| formula | symmetry | case | theory | result |
|---|---|---|---|---|
| Heusler AlZrCu2 | Fm-3m | (100) surface | r²SCAN | surface formation energy 2.0 J/m² |
| Pb3TlPd2 | Fmm2 | - | r²SCAN | magnetization M 0.0 μ_B/atom |
| BaAu2Bi2 | P21/m | - | r²SCAN | calculated Eg 0.0 eV |
| TiAl3N4 | Pm-3m | - | r²SCAN | shear modulus G 210 GPa |